Sr2Au3In5 in Cmc21 | r2SCAN meta-GGA | density of states at the Fermi energy including spin-orbit interaction 0.38 per eV per atom
AuAg3La2 in No. 25 | r2SCAN meta-GGA | density of states at the Fermi energy including spin-orbit interaction 0.73 per eV per atom
MnBi3Na4S8 in No. 166 | r2SCAN meta-GGA | density of states at the Fermi energy including spin-orbit interaction 0.24 per eV per atom
NbPt6In in P4/mmm | r2SCAN meta-GGA | density of states at the Fermi energy including spin-orbit interaction 0.15 per eV per atom
Ir3ZrB4 in No. 176 | r2SCAN meta-GGA | density of states at the Fermi energy including spin-orbit interaction 0.33 per eV per atom | cohesive energy per atom with spin-orbit coupling (SOC) 6.74 eV atom⁻¹
Li2US3 in C2/m | r2SCAN meta-GGA | density of states at the Fermi energy including spin-orbit interaction 0.17 per eV per atom
CuTa2Si in No. 38 | r2SCAN meta-GGA | density of states at the Fermi energy including spin-orbit interaction 0.40 per eV per atom | cohesive energy per atom with spin-orbit coupling (SOC) 6.26 eV atom⁻¹
CsTlSb in P-1 | r2SCAN+rVV10 | density of states at the Fermi energy including spin-orbit interaction 0.02 per eV per atom
Ba2Au3Zn4Ge in P-4m2 | r2SCAN meta-GGA | density of states at the Fermi energy including spin-orbit interaction 0.42 per eV per atom
Ir7Rh4Ni in No. 2 | r2SCAN meta-GGA | density of states at the Fermi energy including spin-orbit interaction 1.18 per eV per atom | cohesive energy per atom with spin-orbit coupling (SOC) 5.85 eV atom⁻¹
Sn3Co2La9 in No. 164 | r2SCAN meta-GGA | density of states at the Fermi energy including spin-orbit interaction 0.74 per eV per atom
Hf2Ni2Zn3 in C2/m | r2SCAN meta-GGA | density of states at the Fermi energy including spin-orbit interaction 0.52 per eV per atom | cohesive energy per atom with spin-orbit coupling (SOC) 4.05 eV atom⁻¹